Formula, Case, Method, Remark, Δr_max(O) from the ideal site [Å]
8-formula-unit PbTiO3 perovskite supercell with 6 Zr substituted for Ti, "one quasi-random supercell, relaxed to zero stress, SG Cc", r²SCAN+rVV10, not checked against measurements, 0.39